DFT results

Q: What does vdW-DF-C09 give for NiAgB2Cl8 [P-3m1] (remark: doubtful: the average over energy may be far from the value at the Fermi level itself, and can even change the other way)?
A: The density of states within about 0.4 eV of the Fermi level is 0.268 states/eV per atom.

Task: estimate the r2SCAN result for ordered TiSi1.25Ge0.75 [Cm].
Answer: density of states within about 0.4 eV of the Fermi level 0.285 states/eV per atom

Task: estimate the r2SCAN+rVV10 result for VW4S6Se4 [P3m1].
Answer: density of states within about 0.4 eV of the Fermi level 0.477 states/eV per atom, spin polarisation near the Fermi level 19.37 % and largest spin moment on one atom 1.303 μB

Task: estimate the r2SCAN result for La6As2SbBi3 [C2/m] (+2% equibiaxial strain in (010), other strain components zero).
Answer: density of states within about 0.4 eV of the Fermi level 0.133 states/eV per atom, energy relative to the unstrained cell 10.77 meV/atom and mean in-plane stress, positive in tension 2.453 GPa

Task: estimate the HSE06 result for Ca2CoNi3 [C2/m] (+3.6% uniaxial strain along [010]).
Answer: density of states within about 0.4 eV of the Fermi level 0.330 states/eV per atom, spin polarisation near the Fermi level -18.39 % and largest spin moment on one atom 1.924 μB

Task: estimate the AM05 result for intermetallic Au8Cd3 [C2/m] (with the lattice vectors of Au8Ag3).
Answer: density of states within about 0.4 eV of the Fermi level 0.272 states/eV per atom

Task: estimate the MS-B86bl result for Y3IrCuNiAl3 [P-6].
Answer: density of states within about 0.4 eV of the Fermi level 0.765 states/eV per atom

Task: estimate the HSE06 result for the silver copper indium sulfide Ag2CuInS4 [C2].
Answer: density of states within about 0.4 eV of the Fermi level 0.515 states/eV per atom

Task: estimate the r2SCAN+rVV10 result for intermetallic Ru4PtNi [Pm].
Answer: density of states within about 0.4 eV of the Fermi level 1.128 states/eV per atom

Q: What does PBEsol give for La3Rh4Ge4 [Immm] (+1.5% biaxial strain in the (001) plane)?
A: The density of states within about 0.4 eV of the Fermi level is 0.602 states/eV per atom, the energy relative to the unstrained cell is 4.698 meV/atom and the mean in-plane stress, positive in tension is 2.474 GPa.

Q: What does LDA give for anticotunnite Mg2Ge?
A: The density of states within about 0.4 eV of the Fermi level is 0.203 states/eV per atom and the energy relative to the Fm-3m structure is 46.53 meV/atom.

Q: What does r2SCAN+SOC give for LuScNb2Si2 [P21/m]?
A: The density of states within about 0.4 eV of the Fermi level is 0.677 states/eV per atom.